First-principles data

trigonal MoTeSe [P-3m1, #164] was studied in r2SCAN+rVV10, where its density equals 7.23 g/cm³, its energy above competing phases equals 30 meV/atom and its cohesive energy equals 4.21 eV/atom.
Within r²SCAN, hexagonal NbFeB [P-62m, #189] is found to have a density of 7.94 g/cm³, an energy above competing phases of 62 meV/atom, a cohesive energy of 6.27 eV/atom and a states at Fermi level of 0.40 per eV per atom.
hexagonal Hf5Al3 [P63/mcm, #193] was studied in r2SCAN+rVV10, where its density equals 10.13 g/cm³, its energy above competing phases equals 54 meV/atom, its cohesive energy equals 5.92 eV/atom and its states at Fermi level equals 0.79 per eV per atom.
orthorhombic Ni5ZnGa2 [Cmmm, #65] was studied in r²SCAN, where its density equals 9.09 g/cm³, its energy above competing phases equals -7 meV/atom, its cohesive energy equals 4.12 eV/atom and its states at Fermi level equals 0.27 per eV per atom.